Calculated properties

r²SCAN run on Nb4NiPt [P2/m] finished: density of states within about 0.4 eV of the Fermi level = 0.778 states/eV per atom, energy of mixing from Nb2Pt and Nb2Ni in the Fmmm structure = -10.19 meV/atom
rVV10 run on La2SeSTe4 [Amm2], ultrathin sheet, 1 monolayer (remark: doubtful) finished: cleavage energy = 0.48 J/m2
GGA-PBEsol run on β-SrHN, (010) face, 9.7 Å thick layer finished: electron affinity = 1.67 eV
HSE06 run on In2Ga2SeS3 [Fmm2] (remark: doubtful: it includes the strain energy of another functional's geometry) finished: energy of mixing from InGaSe2 and InGaS2 in the I4/mcm structure = 2.190 meV/atom
GGA-PBEsol run on Mg3Ag4Al [R-3m], neutral V_Ag center (next to 6 Ag, 1 Al and 7 Mg), supercell size: 32 atoms, reference: pure elements finished: formation energy = 0.73 eV
GGA-PBEsol run on Sr5O4 [I4/m], W_Sr center (5-fold site), site fraction 1/20 (remark: doubtful: the moment doesn't fit the electron count, so bands are partly filled on this k-mesh) finished: calculated gap between filled and empty levels = 0.000 eV
MACE-MPA-0 (machine-learned potential) run on Sc3Co2Al4 [P-6], neutral Al-on-Sc antisite, 27-atom cell, from the pure elements finished: formation energy = 0.61 eV
LAK run on MgLaRh4 [F-43m] finished: density of states within about 0.4 eV of the Fermi level = 0.884 states/eV per atom